ordered Hf0.2Ti0.8W (P4/mmm, no. 123) was studied in DFT-HSE06, where its near-Fermi-level density of states (DOS, window half-width ≈ 0.2 eV) equals 1.212 states/eV per atom, its single-crystal elastic constant C11 equals 215.3 GPa, its single-crystal elastic constant C12 equals 137.3 GPa, its single-crystal elastic constant C13 equals 203.8 GPa, its single-crystal elastic constant C33 equals 219.3 GPa and its single-crystal elastic constant C44 equals 29.43 GPa. Within optB86b-vdW, NiCoHfSc (F-43m, no. 216) (sheared by +2.25% between the [001] and [110] axes) is found to have a near-Fermi-level density of states (DOS, window half-width ≈ 0.2 eV) of 0.858 states/eV per atom and a ⟨vF⟩ of 4.094 10⁵ m/s. Within r²SCAN+D3(BJ)+SOC, PdAu4Ag3 (I4/mmm) (-1.2% biaxial strain in the (001) plane) is found to have a near-Fermi-level density of states (DOS, window half-width ≈ 0.2 eV) of 0.272 states/eV per atom, a ΔE vs. the undeformed cell of 1.619 meV/atom and an average in-plane stress (tensile positive) of -1.562 GPa. Within SCAN, Zr3SSe3Te2 (P3m1, no. 156) ((0001) biaxial strain, ε = +1.2%) is found to have a near-Fermi-level density of states (DOS, window half-width ≈ 0.2 eV) of 0.159 states/eV per atom. Within DFT-r2SCAN, Cu3Ti2 (I4/mmm, no. 139) is found to have a near-Fermi-level density of states (DOS, window half-width ≈ 0.2 eV) of 0.538 states/eV per atom, a spin polarisation in the vicinity of the Fermi level of -18.07 % and a maximum site-projected spin moment of 0.484 Bohr magnetons. Within DFT (LDA), Ga3CuAgNi3 (Pmm2, no. 25) (at a pressure of 8 GPa) is found to have a near-Fermi-level density of states (DOS, window half-width ≈ 0.2 eV) of 0.464 states/eV per atom. Within mBEEF, MoSrPO2 (P4/mmm, no. 123) (at a pressure of 4 GPa) is found to have a near-Fermi-level density of states (DOS, window half-width ≈ 0.2 eV) of 0.296 states/eV per atom. Within r²SCAN-L, Ta3B2 (P4/mbm, no. 127) (uniaxial strain ε = +1% along [100]) is found to have a near-Fermi-level density of states (DOS, window half-width ≈ 0.2 eV) of 0.257 states/eV per atom.